DFT results

Task: estimate the r²SCAN on HSE06 geometries result for a Si$_{\mathrm{Hf}}$-Mg$_{\mathrm{Hf}}$ pair in polar orthorhombic hafnium(IV) oxide in Pca2$_1$ (charge -3, spin 1/2, about C1 symmetry, nucleus: Hf with 7 O at 2.08 to 2.21 Å, 3.3 Å from the atom with the most spin) (remark: the electron may be partly the host's own; the isotropic part lacks core polarization).
Answer: A$_{iso}$(¹⁷⁷Hf) 8.15 MHz and ¹⁷⁷Hf anisotropic hyperfine parameter b (A∥ = a + 2b) 0.61 MHz

Q: What does HSE06-D3(BJ)//r²SCAN+rVV10 give for the reaction WF6 → WF5* + F* (dissociative adsorption) on bare AlN(10-10) (0.93 nm² cell) (remark: not checked against measurements)?
A: The adsorption energy of the reactant before it reacts (negative values mean binding) is -4.01 eV.

Q: What does RPBE//r²SCAN+rVV10 give for the reaction Si2H6(g) → SiH3* + SiH3* (dissociative adsorption; SiH3 goes to the In atom and SiH3 to the P atom) at two bonded surface atoms (bare In and bare P) on clean InP(111)A-2×2 (1.80 nm² cell) (remark: r2SCAN+rVV10 missed its lab check on barriers)?
A: The barrier height referenced to the adsorbed state is 1.51 eV, the TS energy vs. separated reactants is 1.74 eV, the backward reaction barrier is 1.46 eV and the overall barrier height, largest energy difference between any state and a later, higher one is 1.74 eV.

Q: What does HSE06-D3(BJ)//r²SCAN+rVV10 give for the reaction Al* + F* + CF3COOH(g) → Al(CF3COO)* + HF(g) at a top Al atom (originally bonded to 6 F) on α-AlF3(01-12) at its sixfold site (1.92 nm² cell) (remark: not checked against measurements)?
A: The ligand uptake energy (negative = exothermic) is -1.00 eV.

Q: What does r²SCAN on HSE06 geometries give for a V$_{\mathrm{Hf}}$-Si$_{\mathrm{Hf}}$ pair in zircon-type hafnium(IV) silicate (charge 0, spin 1, about C1 symmetry, nucleus: Si with 4 O at 1.59 to 1.67 Å, part of the defect, 3.97 Å from the atom with the most spin)?
A: The net spin within the atom's Voronoi cell is 0.000 electrons.

Q: What does HSE06 on r²SCAN+rVV10 geometries give for polar Pca2₁ ZrO$_2$ with cation-site Al and anion-site Cl fractions of 6.25% and 3.12% respectively (no applied stress, one quasirandom Zr$_{30}$Al$_2$O$_{62}$Cl$_2$ supercell, single-domain homogeneous reversal by way of the T phase (P4_2/nmc)) (remark: not checked against measurements; the reversed state isn't stable)?
A: The E$_b$ to reach the tetragonal phase is 25.3 meV per formula unit.

Q: What does LAK on r²SCAN geometries give for an O atom (bonded to 2 In and 1 Zn; to 1 In, 1 Ga and 1 Zn without the defect; 2.88 Å from the defect) at an O vacancy (charge +2; the missing O was bonded to 1 Ga and 2 Zn; nearest metals Zn at 2.0 Å, Ga at 2.4 Å, Zn at 2.7 Å, Zn at 2.8 Å and Ga at 3.3 Å) in a-In–Ga–Zn–O with cation ratio In:Ga:Zn = 2:1:3 (remark: such values missed their lab check; a learned potential made the glass; includes a lasting rearrangement of the glass)?
A: The ¹⁷O C_Q is 4.93 MHz.

Task: estimate the LDA on r²SCAN+rVV10 geometries result for an isolated slab with 6 metal-atom layers built from bulk P21/c ZrO$_2$ in the ($\bar{1}$11) orientation (2 H$_2$O adsorbed on each face and 2 Gd for Zr with 1 V_O, all per 44 Å² cell, dopants in the first cation plane at a face) (remark: the same calculation in r2SCAN+rVV10 missed its lab check).
Answer: ΔE$_{seg}$ with respect to the film centre (negative favours segregation) -0.853 eV per Gd

Task: estimate the PBE0-D3(BJ) on r²SCAN+rVV10 geometries result for the reaction Si-CH3 + CH3OH → Si-OCH3 + CH4 of one molecule with one Si-CH3 bond in hydrogenated amorphous silicon carbide (SiC:H) with 42% H (modelled as Si40C44H60) (at one 1.85 Å bond picked for a low transition state, with the attacked Si bonded to 4 C, and the leaving C to 3 H and 1 Si at angles of 105°, 111° and 116° to the bond) (remark: the glass is a bond-switching model).
Answer: calculated Γ-point band gap of the cell before the molecule is introduced 4.57 eV, calculated HOMO–LUMO gap of the reactant-complex cell at Γ 4.58 eV, calculated Γ-point band gap of the cell at the transition state 4.54 eV and calculated product-state energy gap of the cell at the Gamma point 4.56 eV

Task: estimate the DD-r²SCAN result for the point defect Ir$_{\mathrm{Ga}}$ in β-gallium sesquioxide in C2/m (6-fold O-coordinated Ga site, mean distance 2.00 Å, total magnetic moment 2 μB for q = +2 and 1 μB for q = +1) (remark: such values missed their lab check).
Answer: FWHM at 0 K of the luminescence from electron capture by a centre of charge +2 0.52 eV

Task: estimate the one-shot HSE06 on r²SCAN+rVV10 orbitals and geometries result for an isolated slab with 6 metal-atom layers built from bulk P21/c Hf$_{0.5}$Zr$_{0.5}$O$_2$ in the (001) orientation (Hf and Zr in alternate planes, 2×1 cell, bare, doped with 1 La for Hf and 1 F for O per 53 Å² cell, dopants in the second cation layer at the face with the lower vacuum level before doping) (remark: not checked against measurements).
Answer: solution energy of La taking up hexagonal La$_2$O$_3$ and HF and giving off monoclinic HfO$_2$ and H$_2$O -0.821 eV per La

Task: estimate the HISS result for a vanadium atom occupying a lanthanum lattice site in hexagonal lanthanum sesquioxide in P$\bar{3}$m1 (μ$_{tot}$(q = +2) = 0 μB, μ$_{tot}$(q = +1) = 1 μB) (remark: the host also self-traps holes; such barriers missed their lab check, and real ones can be far lower).
Answer: ΔE$_b$ for hole capture, q = +1 (classical, from potential energy curves along the configuration coordinate) 0.21 eV and hole capture barrier from Marcus theory (initial charge state +1) 0.18 eV

Task: estimate the HISS result for the point defect Te$_{\mathrm{O}}$ in bixbyite diindium trioxide in Ia$\bar{3}$ (μ$_{tot}$(q = +5) = 1 μB, μ$_{tot}$(q = +4) = 0 μB) (remark: one charge is never the lowest (negative U); it has rearranged away from the named sites; an unsure charge correction; this method missed its lab check).
Answer: E(+5/+4) - E$_{VBM}$ 0.96 eV and E$_{CBM}$ - E(+5/+4) 2.59 eV

Task: estimate the PBEsol result for Hf$_{0.5}$Zr$_{0.5}$O$_2$ in the polar orthorhombic Pca2_1 structure with Se substituted on 6.25% of the anion sites (zero external stress, one Hf$_{16}$Zr$_{16}$O$_{60}$Se$_4$ SQS supercell, one domain, index 1 for the long axis and 3 for the polar axis, pointing along P relative to fluorite) (remark: not checked against measurements).
Answer: stiffness tensor element c$_{44}$ 45 GPa, stiffness tensor element c$_{55}$ 77 GPa and stiffness tensor element c$_{66}$ 98 GPa

Task: estimate the r2SCAN result for Fd-3m Ge_(1−x)Cd_x with x = 1.56% (6.8×10²⁰ substitutional Cd atoms per cm³) (periodic arrangement of neutral dopant atoms, undoped bulk r2SCAN cell dimensions, without spin-orbit coupling, E$_{CBM}$ evaluated at L) (remark: the same calculation in HSE06 missed its lab check; the band is ill-defined at some k-points; the mass is rough, as the band is strongly mixed).
Answer: hole optical mass 0.336 m_e and unscreened plasma frequency 2.37 eV

Q: What does r2SCAN give for an ordered alloy with phosphorus at a site fraction x = 1/16 on the tungsten sublattice of wolfram in Im$\bar{3}$m (neutral W$_{15}$P supercell, space group Pm-3m, uniaxial tension along [100], transverse stresses relaxed)?
A: The transverse strain ε$_⊥$ orthogonal to [010] and the load under an applied tensile strain of 1% is -0.3 %, the transverse strain ε$_⊥$ orthogonal to [010] and the load under an applied tensile strain of 2.5% is -0.8 %, the transverse strain ε$_⊥$ orthogonal to [010] and the load under an applied tensile strain of 5% is -1.5 %, the transverse strain ε$_⊥$ orthogonal to [010] and the load under an applied tensile strain of 7.5% is -2.3 %, the transverse strain ε$_⊥$ orthogonal to [010] and the load under an applied tensile strain of 10% is -3.1 % and the transverse strain ε$_⊥$ orthogonal to [010] and the load under an applied tensile strain of 12.5% is -3.9 %.

Task: estimate the DD-PBE0 on HSE06 geometries result for a Cd$_{\mathrm{Ga}}$-Cd$_{\mathrm{Ga}}$ pair in wurtzite gallium mononitride in P6$_3$mc (charge +1, spin 3/2, about C1 symmetry, nucleus: Cd with 4 N at 2.12 to 2.23 Å, part of the defect, 2.17 Å from the atom with the most spin).
Answer: net spin within the atom's Voronoi cell 0.066 electrons

Q: What does HSE06-D3(BJ) on r²SCAN+rVV10 geometries give for MoSSe bilayer at 50% of the way from AbA BcB to AbA CaC stacking, upper layer S-Mo-Se and lower layer Se-Mo-S (bottom to top) (out-of-plane pressure of 2 GPa, stacking labeled bottom to top, anions in uppercase) (remark: not checked against measurements; sensitive to the layer spacing, which this method didn't relax)?
A: The total energy (enthalpy under pressure) referenced to AbA BcB stacking is 39.68 meV per unit cell.

Task: estimate the rev-vdW-DF2 result for the decomposition of WOCl$_4$* to WOCl$_3$* + Cl* over silicon-terminated tetragonal WSi$_2$(112) with preadsorbed hydrogen (7.2 atoms/nm²) (lateral cell area: 1.24 nm²) (remark: this method missed its lab check on clean surfaces' barriers; the layer rearranges into a higher form than its reference, and a lower one may exist; the clean surface was searched harder than the layer; DFT didn't follow the whole path; the clean surface's value is doubtful; it binds differently on the clean surface).
Answer: difference in gas-referenced transition-state energy between the covered and clean surfaces (covered − clean) 1.17 eV

Q: What does PBEsol give for randomly distributed substitutional P on Al sites in cubic scandium trialuminide in Pm$\bar{3}$m (defect-to-lattice-site ratio 12.0:100, corresponding to 16% of the aluminum positions)?
A: The minimum interatomic distance r$_{min}$ for P-P pairs is 3.00 Å, the smallest separation between any phosphorus atom and its nearest scandium neighbour is 2.58 Å, the smallest separation between any phosphorus atom and its nearest aluminum neighbour is 2.50 Å, the minimum interatomic distance r$_{min}$ for Sc-Sc pairs is 3.34 Å, the smallest separation between any scandium atom and its nearest aluminum neighbour is 2.77 Å and the minimum interatomic distance r$_{min}$ for Al-Al pairs is 2.72 Å.

Q: What does HSE06 give for a substitutional fluorine impurity (F_O) in an amorphous oxide of Ga and Zn in the atomic ratio 5:1 (relative to half a molecule each of F$_2$ and O$_2$, electron chemical potential at the CBM, O site originally bonded to Ga at 1.86, 1.86 and 1.95 Å) (remark: a learned potential made the glass; not checked against measurements; one site in one model)?
A: The defect formation energy E^f[X^q] for q = +1 is 0.06 eV and the defect formation energy E^f[X^q] for q = -1 is -0.47 eV.

Q: What does rev-vdW-DF2 give for an isolated Ir adatom on F-passivated Si(111) with one F per top-layer Si atom (remark: the same calculation in r2SCAN+rVV10 missed its lab check on barriers; it lies within the top layers, so is no ordinary adatom; the saddle lies beneath the surface; an idealized termination)?
A: The lowest hopping diffusion barrier is 0.467 eV.

Q: What does RPBE//rev-vdW-DF2 give for cod(ads) → cyclo[CCH$_2$CH$_2$CHCHCH$_2$CH$_2$CH](ads) + H(ads) on Ir(100) (cod: 1,5-cyclooctadiene) (remark: not checked against measurements)?
A: The energy of reaction with all species adsorbed separately is -0.06 eV.

Q: What does harmonic transition-state theory on r²SCAN+rVV10//rev-vdW-DF2 give for the reaction HCOOH* → COOH* + H* on Rh(111) precovered with 1.9 (Cp) per nm² (1.57 nm² cell) (remark: the same calculation in rev-vdW-DF2 missed its lab check on clean surfaces' barriers; the slab's lower magnetic state isn't used)?
A: The log10 of the reverse rate constant in s⁻¹ at 300 °C, per site at unit coverages is 1.6.